We ran RPBE on interfacial diffusion of Zn along the Ti-terminated Rh(111)–TiN(111) coincidence boundary (matched at 16:13 surface cells, rotated by 13.9°, TiN strained by -0.4% and -0.4%) (remark: the same calculation in r2SCAN missed its lab check; an idealized interface; metastable, as the host can rebuild around the defect) and found that its energy of the pair of substitutional Zn and a vacancy on Rh sites above the most stable state of Zn there is 1.31 eV.